First-principles data

formula; space group; case; expt.; theory; remark; result
W₆PdIr; Pm-3; -; -; DFT-PBEsol; -; calculated band gap 0.00 eV
BaAg₂HfSe₄ (001); I222; d_slab = 12.7 Å; -; HSE03; -; calculated smallest direct gap 1.935 eV
In2AlF6; C2/m; O substituting for F (2-fold site), 8.33% O; -; DFT-r2SCAN; -; "mean distance from the doped site to its nearest neighbour 1.789 Å; change in volume per atom 1.654 %"
VPd₁₄Al; P4/mmm; neutral vanadium-on-Pd antisite (site 4 of 5), 32-site supercell; -; DFT (LDA); -; "density of states within about 0.4 eV of the Fermi level 1.044 states/eV per atom; spin polarisation near the Fermi level 2.39 %; net spin moment of the cell 0.545 μB; largest spin moment on one atom 0.686 μB"
BaMoFeP2; I-4m2; (100) surface, 7.7 Å film; -; DFT-PBEsol; -; work function 3.63 eV
TaWC; P-3m1; neutral C-site vacancy (next to 6 W), 48-site supercell; -; DFT-r2SCAN; -; "mean outward shift of the defect site's first shell of neighbours -0.103 Å; largest shift of a host atom 0.107 Å"
Sc₄Ir₃ (0001); R-3m; d_slab = 21.9 Å; -; DFT-HSE06; -; density of states within about 0.2 eV of the Fermi level 0.532 states/eV per atom
2H-barium nickelate; P6₃/mmc; Eu substituting for Ba, site fraction 1/6; -; DFT-PBEsol; doubtful: the result may have an error that comes from the set-up or the analysis; mean distance from the doped site to its 12 nearest neighbours 2.766 Å
ScMnRuSi2; I-4m2; -; -; DFT-PBEsol; -; volume 14.9 Å³/atom
Fe15Ni; Pm-3m; -; -; r²SCAN+rVV10; -; "density of states within about 0.4 eV of the Fermi level 0.641 states/eV per atom; spin polarisation near the Fermi level -54.38 %; largest spin moment on one atom 2.821 μB"
BaCu4Se3; Cmcm; As substituting for Se (6-fold site), 1 in 12; -; DFT-HSE06; doubtful: it includes the strain energy of another functional's geometry; substitution energy 1.14 eV
chalcopyrite silver aluminum sulfide; -; Pt substituting for Al, site fraction 1/10; undoped AgAlS2 (chalcopyrite, I-42d): band gap = 3.13 eV; DFT-HSE06; -; "calculated widest gap near the Fermi level 1.226 eV; calculated gap between filled and empty levels 1.084 eV; net spin moment of the cell 3 μB; largest spin moment on one atom 1.155 μB"
RhPd₃Te₆; R3; -; -; TM; -; density of states within about 0.4 eV of the Fermi level 0.545 states/eV per atom
Mg₂Ir₅B₂As; P4/mbm; F substituting for B, site fraction 1/12; -; r²SCAN+SOC; doubtful: it includes the strain energy of another functional's geometry; substitution energy 1.04 eV
Mg₄ZnCdO₆; C2; -; -; vdW-DF-cx; doubtful: it includes the strain energy of another functional's geometry; energy of mixing from Mg2ZnO3 and Mg2CdO3 in the C2/c structure 9.260 meV/atom
Hf₂ZrSnS₈; Pm; 2D sheet, 1 monolayer; -; r²SCAN+rVV10; -; electron affinity 5.60 eV